Computed values

* rhombohedral ScHf2Rh4Zn [R-3m, #166], mercury incorporated on the zinc sublattice, 1 in every 4 substituted: optPBE-vdW energy of substitution 1.0 eV
* tetragonal Fe3B2(101) [P4/mbm, #127], film 7.5 angstroms in thickness: PET-OMat-S (machine-learned potential) surface formation energy 2.8 J/m2
* wurtz-stannite Cu2CdSiS4, tellurium incorporated on the silicon sublattice, 1 in every 4 substituted: HSE06 calculated widest band gap in the vicinity of the Fermi level 1.373 eV, calculated occupied-unoccupied gap 1.373 eV [measured: undoped Cu2CdSiS4 (orthorhombic, Pmn21): band gap 2.45 eV]
* CaPbHf2O6 [Imm2], neutral O vacancy (site 1 of 3), 40-atom cell: HSE06 calculated widest band gap in the vicinity of the Fermi level 2.288 eV, calculated occupied-unoccupied gap 1.818 eV
* A15 Ti3Pt, silicon incorporated on the platinum sublattice, 1 in every 8 substituted: r2SCAN energy of substitution 0.6 eV
* tetragonal La2Pt4Al3Si [P-4m2, #115], palladium incorporated on the platinum sublattice (site 1 of 3), 1 in every 16 substituted: r2SCAN+rVV10 near-Fermi-level density of states (DOS, window half-width ≈ 0.4 eV) 0.554 states/eV per atom
* tetragonal Cs4SnPb3Br12 [I4/m, #87]: MACE-MPA-0 (machine-learned potential) B0 17 GPa
* orthorhombic SrPd2Sb(100) [Pnma, #62], film 3.9 angstroms in thickness: r2SCAN+SOC E_vac − EF 3.4 eV